Q: What does rev-vdW-DF2 give for the band of the bend of OH bonded to Si (mixed with the Si-O stretch of OH bonded to Si; motion of the slab's own bonds; the 2nd highest in wavenumber of 4 such; one mode per cell) at the reacting site before the step O-H* + SiMe3(NMe2) → O-SiMe2(NMe2)* + CH4 on amorphous SiO2 surface model (OH coverage = 4.1 nm⁻²) (supercell cross-section 1.5 nm²) (remark: not checked against measurements; one small patch, and a learned potential made the glass)?
A: The I_IR per cell (E ⊥ surface) is 0.0 km/mol.

Task: estimate the RPBE//rev-vdW-DF2 result for HCO adsorbed on Hf/N-terminated HfN(100) (remark: the same calculation in rev-vdW-DF2 missed its lab check; the program warned about an electronic state).
Answer: formation energy relative to CH4(g), H2O(g) and H2(g) 1.42 eV

Task: estimate the r2SCAN+rVV10 result for PH3 adsorbed on bare Co(0001) (coverage 1.19 per nm², intact) (remark: at best metastable, as a reacted form is lower in r2SCAN+rVV10).
Answer: Bader charge on the adsorbate (net, positive for electron loss) -0.12 e, adsorption-induced work function change -0.69 eV and modulus of the adsorbate's Hirshfeld-projected spin magnetic moment 0.10 μB

Q: What does r2SCAN+rVV10 give for the band of the antisymmetric deformation of CH3 bonded to N (4 modes per cell) at the reacting site after the step Ge-H* + SiMe3(NMe2) → Ge-NMe2* + SiHMe3 on Ge(100)-(2×1), with one H on each dimer atom (1.3 nm² cell) (remark: the product may have lower forms)?
A: The minimum harmonic wavenumber among the band's modes is 1456 cm-1 and the ω_harm (highest mode of the band) is 1496 cm-1.

Q: What does ωB97M-V//ωB97X-D3(BJ) give for dissociative electron attachment to gas-phase WH6 yielding WH5⁻ + H (remark: not checked against measurements)?
A: The thermochemical reaction threshold ΔE(0 K) is 1.20 eV.

Q: What does r2SCAN+rVV10 give for a slab model of the orthorhombic Pca21 ZrO2 (110) surface (free-standing, 8 cation layers) (polar direction c, surface excess of 1 O per 37 Å² on each side, as peroxo species) (remark: not checked against measurements)?
A: The deviation of the cation interplanar spacing d_1,2 from its bulk value (planes indexed from the surface, averaged over the two film surfaces) is -15.1 %, the deviation of the cation interplanar spacing d_2,3 from its bulk value (planes indexed from the surface, averaged over the two film surfaces) is 4.3 %, the deviation of the cation interplanar spacing d_3,4 from its bulk value (planes indexed from the surface, averaged over the two film surfaces) is -0.9 % and the deviation of the cation interplanar spacing d_4,5 from its bulk value (planes indexed from the surface, averaged over the two film surfaces) is 0.3 %.

Q: What does DD-r2SCAN give for a molybdenum interstitial in monoclinic hafnia (P2_1/c) (spin state with total moment 1 μB for defect charge +5 and 2 μB for defect charge +4) (remark: the spin is unsure; an unsure charge correction; such values missed their lab check)?
A: The vertical photoluminescence energy for electron capture at charge +5 is 3.98 eV and the vertical optical ionization energy, electron to the conduction band, initial charge state +4 is 5.96 eV.

Task: estimate the ωB97M(2)//PBE0-D3(BJ) result for the gas-phase reaction As(OtBu)3 + NH3 → As(NH2)(OtBu)2 + tBuOH (remark: not checked against measurements).
Answer: ΔH(298 K) of reaction 28.9 kJ mol⁻¹

Q: What does rev-vdW-DF2 give for CH on Se's site in free-standing monolayer 2H-MoSe2?
A: The stable charge state at midgap Fermi level is -1 e.

Q: What does binary-encounter-Bethe (BEB) theory on Hartree-Fock orbitals with an ωB97M-V threshold give for gaseous MoO(acac) (name: (acetylacetonato)oxomolybdenum) (remark: not checked against measurements; Hartree-Fock's electronic state may differ from DFT's; a ground state's spin is unsure)?
A: The total electron-impact ionization cross section at 50 eV is 17.7 Å², the total electron-impact ionization cross section at 70 eV is 19.3 Å², the total electron-impact ionization cross section at 100 eV is 19.4 Å², the total electron-impact ionization cross section at 200 eV is 16.0 Å², the total electron-impact ionization cross section at 500 eV is 9.74 Å² and the total electron-impact ionization cross section at 1000 eV is 5.99 Å².

Q: What does r2SCAN+rVV10 give for the reaction HfCl4 → HfCl3* + Cl* at a full inhibitor layer of N,N-dimethylaniline (bound by PhNMe2 → C8H10N* + ½ H2; 1.9 per nm²) on bare ruthenium(0001) (simulation cell cross-section 1.57 nm²) (remark: not checked against measurements; the inhibitors move aside, over an unknown barrier)?
A: The reaction energy before product desorption, relative to the separated reactants is -0.09 eV.

Task: estimate the HSE06 result for Ge on Ga's site next to a vacancy of Ga in wurtzite GaN (P63mc) (charge +1, spin 3/2, about C1 symmetry, nucleus: Ga with 4 N at 1.92 to 1.97 Å, 4.77 Å from the atom with the most spin) (remark: the ground state is unsure; the isotropic part lacks core polarization).
Answer: gallium-69 contact hyperfine constant -34.4 MHz and anisotropic part (A∥ − a_iso)/2 of the ⁶⁹Ga hyperfine interaction 0.27 MHz